First-principles data

- an adlayer of CH3O on Al-terminated Ni2Al3(10-11), 1.21 nm² cell: r2SCAN+rVV10//rev-vdW-DF2 (remark: not checked against measurements; the surface itself rearranges; may be far too high, as forms that rebuild the surface were set aside) average formation energy per adsorbate at a coverage of 11.6 nm⁻², relative to gas-phase CH$_{4}$, H$_{2}$O and H$_{2}$ -0.06 eV
- an adlayer of atomic Rh on Rh(100), 1.16 nm² cell: RPBE//rev-vdW-DF2 (remark: not checked against measurements; at best metastable in rev-vdW-DF2; lies above a mixture of thinner and denser layers in rev-vdW-DF2) average formation energy per adsorbate at a coverage of 15.5 nm⁻², relative to bulk Rh 0.15 eV